Compound & Case & Theory & Remark & log₁₀ of the net reaction rate per surface site (s⁻¹) at 150 °C, side reactions ignored & log₁₀ of the net reaction rate per surface site (s⁻¹) at 250 °C, side reactions ignored & log₁₀ of the net reaction rate per surface site (s⁻¹) at 350 °C, side reactions ignored \\
\hline
bare TiN(100) & reaction Ru(cymene)(chd) → Ru(chd)* + cymene* (Ru(cymene)(chd) = (1,3-cyclohexadiene)(p-cymene)ruthenium) at a full inhibitor layer of bis(dimethylamino)dimethylsilane (bound by SiMe2(NMe2)2 → SiC4H12N* + C2H6N*; 1.1 per nm²), less one molecule per cell,, 1.78 nm² cell, gas at 10 Pa & transition-state theory on rev-vdW-DF2//r2SCAN+rVV10 & not checked against measurements; a by-product's leaving isn't counted; from a constrained structure, not a true saddle; with estimated vibrations & -18.4 & -15.4 & -13.3 \\
amorphous HfO$_2$ with 6.7 OH/nm² & reaction O-H* + HfCp(NMe2)3 → O-Hf(C5H5)(NMe2)2* + HNMe2 (HfCp(NMe2)3 = (cyclopentadienyl)tris(dimethylamido)hafnium) at a full inhibitor layer of trimethoxy(phenyl)silane (bound by SiPh(OMe)3 + H* → SiC8H11O2* + CH4O; 2.5 per nm²), 1.19 nm² cell, gas at 10 Pa & transition-state theory on ωB97M-V//r2SCAN+rVV10 & not checked against measurements; a structure isn't fully relaxed; from a constrained structure, not a true saddle; one patch of a glass that a learned potential made; the final products' energy is unknown; with estimated vibrations & -64.7 & -53.7 & -46.2 \\